First-principles data

Crystal  Space group  System  Method  Result  expt.
Nb2Se3S  -  sheet, +0.75% biaxial strain in its plane  DFT-r2SCAN  density of states N(E) averaged over approximately EF ± 0.2 eV 0.731 states/eV per atom  -
DyAl2  Fd-3m  -  RPBE  density of states N(E) averaged over approximately EF ± 0.2 eV 2.111 states/eV per atom; DOS spin polarization near EF -76.31 %; largest atomic spin magnetic moment 5.046 Bohr magnetons  ordered moment = 9.5 μB (C15, for Dy, neutron diffraction)
RuAgCuIn  Pmmm  -  vdW-DF-cx  density of states N(E) averaged over approximately EF ± 0.2 eV 0.771 states/eV per atom; mean Fermi velocity ⟨vF⟩ 3.254 10⁵ m/s  -
GeC  Cm  +2.4% uniaxial strain along [010]  DFT-PBE  density of states N(E) averaged over approximately EF ± 0.2 eV 0.166 states/eV per atom; strain energy per atom 6.489 meV atom⁻¹; uniaxial tensile stress (negative in compression) 6.530 GPa  -
NbTi2Si6  C222  +1.5% uniaxial strain along [010]  DFT-PBE  density of states N(E) averaged over approximately EF ± 0.2 eV 0.314 states/eV per atom; strain energy per atom 3.011 meV atom⁻¹; uniaxial tensile stress (negative in compression) 4.636 GPa  -
HfZrSnS6  P3m1  at 2 GPa  DFT-r2SCAN  density of states N(E) averaged over approximately EF ± 0.2 eV 0.371 states/eV per atom  -
Cs3Bi2  C2/c  -  PW91  density of states N(E) averaged over approximately EF ± 0.2 eV 1.182 states/eV per atom  -
LiTi3S6  P-3m1  -  PBE+D3(BJ)  density of states N(E) averaged over approximately EF ± 0.2 eV 0.358 states/eV per atom  -